First-principles data

YSc₂Ru (space group No. 71) by DFT (r2SCAN) → dNN(Sc–Ru) 2.67 Å, dNN(Y–Ru) 3.06 Å
V₈Fe (space group No. 139) by DFT (r2SCAN) → perceptual lightness L* 80, CIELAB red-green coordinate a* 1, color parameter b* 3, C* 3
Sc₂HfS₅ (space group No. 63) by DFT (r2SCAN) → 3d-projected electron count per Sc site in the occupied bands 1.6, 5d-projected electron count per Hf site in the occupied bands 2.6, 3p-projected electron count per S site in the occupied bands 4.8, VBM-referenced center of mass of the occupied S 3p partial DOS -2.46 eV
Ta2CAs (space group P63/mmc) by DFT (r2SCAN) → ρλ figure of merit along the worst transport axis 13.8 ×10⁻¹⁶ Ω m²
Ti₃Te (space group No. 11) by DFT (r2SCAN) → stiffness matrix element C11 135 GPa, stiffness matrix element C12 72.5 GPa, stiffness matrix element C13 77.8 GPa, stiffness matrix element C22 162 GPa, stiffness matrix element C23 71.9 GPa, stiffness matrix element C33 145 GPa
PrSn₂ (space group No. 65) by DFT (r2SCAN) → Pr 5d PDOS at EF (states/eV/Pr atom) 0.44, Sn 5s PDOS at EF (states/eV/Sn atom) 0.034, Sn 5p PDOS at EF (states/eV/Sn atom) 0.33
Fe₂Sc₂O₇ (space group No. 227) by r2SCAN+U → plasma frequency ωp 2.25 eV, RMS Fermi velocity 3.62 ×10⁵ m/s, resistivity–mean free path product (ρλ) 37.0 ×10⁻¹⁶ Ω m², degree of transport spin polarisation 100 %
Eu(OH)2Cl (space group P21/m) by DFT (r2SCAN) → E_above_hull 0.0 meV atom⁻¹, E_coh 4.32 eV atom⁻¹, D_calc 5.03 g/cm^3
BaFe2S3 (space group Pm) by r2SCAN shifted to the HSE06 gap → calculated E_onset − Eg 0.04 eV, energy at which direct absorption first reaches 10 per micrometre 2.19 eV, α_dir(589 nm) 0.00 per μm, maximum theoretical PV efficiency for a 0.5-micrometer-thick absorber (direct absorption only) 19.2 %
CuZnAs₂O₇ (space group No. 14) by DFT (r2SCAN) → stiffness matrix element C46 -15.4 GPa
ordered CsCd₀.₅Zn₀.₅P (space group No. 72) by r2SCAN+rVV10 → average net Bader charge per Cs atom 0.69 e, average net Bader charge per Cd atom 0.52 e, average net Bader charge per Zn atom 0.61 e, average net Bader charge per P atom -1.25 e
Rb₃SmV₂O₈ (space group No. 164) by DFT (r2SCAN) → dNN(V–O) 1.65 Å, dNN(Sm–O) 2.32 Å, dNN(Rb–O) 2.72 Å
Zn₃Ga₃Sn (space group No. 194) by DFT (r2SCAN) → absolute value of eQV_zz/h at the gallium nucleus 22.3 MHz, highest-frequency Ga NQR line 12.5 MHz
Cu₄Au₅Zn (space group No. 123) by DFT (r2SCAN) → Bader volume averaged over Cu sites 10.9 Å3, Bader volume averaged over Au sites 18.5 Å3, Bader volume averaged over Zn sites 11.2 Å3
Mg₃Cu₈Ga (space group No. 160) by DFT (r2SCAN) → ρλ figure of merit along the worst transport axis 11.6 ×10⁻¹⁶ Ω m²
K₂AgAlH₆ (space group No. 139) by r2SCAN shifted to the HSE06 gap → refractive index at 589 nm (E ⊥ c) 2.35, RI at 589 nm (along c) 2.33